DFT results

## Si: the Si(001) surface with 2 P and 4 H added, structure 0c4691
PBEsol results
relative energy (starting structure = 0): -3.88 eV

## HfO2: the (−111) surface of monoclinic HfO2 with 2 F and 2 H added, and 1 O removed, structure cba01d
PBEsol results
relative energy (starting structure = 0): -2.49 eV

## Al2O3: α-Al2O3 with 1 C, 1 N and 1 O added, and 2 Al removed, in charge state −1, structure 8d2957
PBEsol results
relative energy (starting structure = 0): -1.89 eV